Calculated properties

* alpha-Al2O3 (R-3c, No. 167), Ga_Al–C_Al, charge +2, spin 1/2, about C1 symmetry, nucleus: O with 3 Al at 1.77 to 1.87 Å, 2.74 Å from the atom with the most spin: PBEsol on HSE06 geometries Fermi contact hyperfine coupling a_iso of ¹⁷O -2.76 MHz, ¹⁷O anisotropic hfi parameter (A∥ − a)/2 -6.73 MHz, CQ(¹⁷O) 3.57 MHz, N↑ − N↓ in the atom's Voronoi cell 0.041 electrons
* monoclinic HfO2, Nb_Hf–Ba_Hf, charge -2, spin 1/2, about C1 symmetry, nucleus: O with 3 Hf at 2.02 to 2.38 Å, 1 O at 2.32 Å and 1 Nb at 2.38 Å, 2.38 Å from the atom with the most spin: PBEsol on HSE06 geometries Fermi contact hyperfine coupling a_iso of ¹⁷O -0.13 MHz, ¹⁷O anisotropic hfi parameter (A∥ − a)/2 -2.51 MHz, CQ(¹⁷O) 1.56 MHz, N↑ − N↓ in the atom's Voronoi cell 0.027 electrons
* ordered Hf0.5Zr0.5O2 (Pc, No. 7), v_O–Si_Hf, polar orthorhombic phase, Hf and Zr in alternate (001) planes, charge -1, spin 1/2, on the O site with 2 Hf and 1 Zr at a mean 2.11 Å, about C1 symmetry, nucleus: O with 1 Si at 1.72 Å and 2 Zr at 2.09 to 2.22 Å, 1.72 Å from the atom with the most spin: r2SCAN on HSE06 geometries (remark: in a test radical the isotropic part was over 25% off the all-electron value) Fermi contact hyperfine coupling a_iso of ¹⁷O -10.9 MHz, ¹⁷O anisotropic hfi parameter (A∥ − a)/2 -3.76 MHz